DFT results

ZnBi2ZrO6 (R3)
functional: SevenNet-0 (machine-learned potential)
polycrystalline shear modulus in the Voigt-Reuss-Hill approximation: 17.41 GPa
modulus of elasticity (Hill average): 48.48 GPa
C11: 146.6 GPa
C12: 87.26 GPa
C13: 35.12 GPa
C33: 99.47 GPa

ZrSi2O6 (P-31m)
functional: rigid-ion Morse (force field)
polycrystalline shear modulus in the Voigt-Reuss-Hill approximation: 144.9 GPa
modulus of elasticity (Hill average): 371.4 GPa
C11: 509.8 GPa
C12: 198.8 GPa
C13: 174.8 GPa
C33: 439.5 GPa

Cu2SiTe3 (Cmc21)
functional: SevenNet-0 (machine-learned potential)
polycrystalline shear modulus in the Voigt-Reuss-Hill approximation: 7.00 GPa
modulus of elasticity (Hill average): 20.04 GPa
VRH Poisson's ratio: 0.431
aggregate compressional wave velocity VP: 3.222 km s⁻¹
transverse sound velocity vt of the polycrystalline aggregate: 1.119 km s⁻¹
Debye temperature from elastic constants: 126.8 K

SrPt3Ga4 (P4/mmm)
functional: PET-OMAD-S (machine-learned potential)
polycrystalline shear modulus in the Voigt-Reuss-Hill approximation: 20.83 GPa
modulus of elasticity (Hill average): 58.54 GPa
C11: 132.4 GPa
C12: 78.44 GPa
C13: 94.07 GPa
C33: 131.5 GPa

CaAgSb (P63mc)
functional: SevenNet-0+D3(BJ) (machine-learned potential)
polycrystalline shear modulus in the Voigt-Reuss-Hill approximation: 19.43 GPa
modulus of elasticity (Hill average): 52.06 GPa
C11: 90.76 GPa
C12: 62.43 GPa
C13: 36.41 GPa
C33: 60.32 GPa

Cs2NaTaTe2Se2 (C2)
functional: PET-OMat-S (machine-learned potential)
polycrystalline shear modulus in the Voigt-Reuss-Hill approximation: 3.52 GPa
modulus of elasticity (Hill average): 9.46 GPa
ω_max(Γ) of the simulation cell: 268.9 cm-1
mixing enthalpy with respect to I-42m Cs2NaTaSe4 and I-42m Cs2NaTaTe4: -5.424 meV per atom
VRH Poisson's ratio: 0.346
aggregate compressional wave velocity VP: 1.833 km s⁻¹

Sc2B3N5 (Imm2)
functional: MACE-MPA-0 (machine-learned potential)
polycrystalline shear modulus in the Voigt-Reuss-Hill approximation: 150.0 GPa
modulus of elasticity (Hill average): 370.6 GPa
VRH Poisson's ratio: 0.235
aggregate compressional wave velocity VP: 10.63 km s⁻¹
transverse sound velocity vt of the polycrystalline aggregate: 6.255 km s⁻¹
Debye temperature from elastic constants: 1018 K

MgZn2SeTeS (Cm)
functional: PBEsol
polycrystalline shear modulus in the Voigt-Reuss-Hill approximation: 21.52 GPa
modulus of elasticity (Hill average): 57.19 GPa
VRH Poisson's ratio: 0.329
aggregate compressional wave velocity VP: 4.332 km s⁻¹
transverse sound velocity vt of the polycrystalline aggregate: 2.188 km s⁻¹

V6SnSb (Pm-3)
functional: PET-OMat-S (machine-learned potential)
polycrystalline shear modulus in the Voigt-Reuss-Hill approximation: 47.38 GPa
modulus of elasticity (Hill average): 128.8 GPa
C11: 226.8 GPa
C12: 116.4 GPa
C44: 42.79 GPa
VRH Poisson's ratio: 0.360

MgZnGe2O6 (C2/c)
functional: MACE-MPA-0 (machine-learned potential)
polycrystalline shear modulus in the Voigt-Reuss-Hill approximation: 40.11 GPa
modulus of elasticity (Hill average): 100.5 GPa
ω_max(Γ) of the simulation cell: 795.1 cm-1
mixing enthalpy with respect to C2/c MgGeO3 and C2/c ZnGeO3: -3.046 meV per atom
VRH Poisson's ratio: 0.253
aggregate compressional wave velocity VP: 5.159 km s⁻¹

TiV4W (F-43m)
functional: PET-OMat-S (machine-learned potential)
polycrystalline shear modulus in the Voigt-Reuss-Hill approximation: 46.03 GPa
modulus of elasticity (Hill average): 127.3 GPa
C11: 244.5 GPa
C12: 148.0 GPa
C44: 44.62 GPa
VRH Poisson's ratio: 0.382

IrRh2Zn (Cmmm)
functional: MACE-MPA-0 (machine-learned potential)
polycrystalline shear modulus in the Voigt-Reuss-Hill approximation: 106.0 GPa
modulus of elasticity (Hill average): 278.1 GPa
VRH Poisson's ratio: 0.311
aggregate compressional wave velocity VP: 5.343 km s⁻¹
transverse sound velocity vt of the polycrystalline aggregate: 2.796 km s⁻¹
Debye temperature from elastic constants: 384.6 K